Simulation summary

MgScTi4Ni6 (space group I4/mmm) by PBEsol -> density of states within about 0.4 eV of the Fermi energy 1.033 states/eV per atom, enthalpy of mixing ΔH_mix from the P4/mmm end members ScTi2Ni3 and MgTi2Ni3 -3.646 meV atom⁻¹
TaRuB (space group Pmma) by LDA -> density of states within about 0.4 eV of the Fermi energy 0.515 states/eV per atom